Simulation summary

In$_{3}$Ga$_{2}$AlAs$_{6}$ (Pmm2) by r2SCAN meta-GGA => density 5.208 g/cm³, mean distance to the nearest neighbour 2.526 Å, lattice constant a 4.158 Å, lattice constant b 4.158 Å, lattice constant c 17.71 Å, mean distance from the As site to its 4 nearest neighbours 2.551 Å
AlPO2S2 (P1) by HSE06 hybrid DFT => density 2.174 g/cm³, mean distance to the nearest neighbour 1.732 Å, lattice constant a 5.195 Å, lattice constant b 5.459 Å, lattice constant c 5.486 Å, mean distance from the Al site to its 2 nearest neighbours 1.752 Å
Y$_{4}$Sc$_{2}$WO$_{12}$ (P1) by HSE06 hybrid DFT => density 5.623 g/cm³, mean distance to the nearest neighbour 2.034 Å, lattice constant a 6.269 Å, lattice constant b 6.299 Å, lattice constant c 6.395 Å, mean distance from Sc to its 6 nearest neighbours 2.170 Å
Zr$_{3}$SSe$_{5}$ (P3m1) by r2SCAN+D3(BJ) => density 5.160 g/cm³, mean distance to the nearest neighbour 2.661 Å, lattice constant a 3.766 Å, lattice constant c 18.35 Å, mean distance from the Zr site to its 6 nearest neighbours 2.668 Å
Sc$_{4}$PAsBiSb (P2/m) by r2SCAN meta-GGA => density 5.633 g/cm³, mean distance to the nearest neighbour 2.766 Å, lattice constant a 6.868 Å, lattice constant b 3.962 Å, lattice constant c 7.059 Å, β of the conventional cell 108.9 °
HfZr$_{3}$Ga$_{4}$ (Cm) by r2SCAN meta-GGA => density 7.971 g/cm³, mean distance to the nearest neighbour 2.662 Å, lattice constant a 7.853 Å, lattice constant b 7.624 Å, lattice constant c 5.454 Å, β of the conventional cell 111.1 °
TiReSeTe$_{3}$ (P3m1) by r2SCAN+rVV10 => density 7.596 g/cm³, mean distance to the nearest neighbour 2.675 Å, lattice constant a 3.616 Å, lattice constant c 13.44 Å, mean distance from the Re site to its 6 nearest neighbours 2.623 Å
full-Heusler MnCo$_{2}$Sn, (001) plane strained biaxially by -3% by r2SCAN meta-GGA => density 9.425 g/cm³, mean distance to the nearest neighbour 2.557 Å, shortest distance from Mn to its first shell of neighbours 2.557 Å, longest distance from Mn to its first shell of neighbours 2.557 Å, strain normal to the (001) plane 3.576 %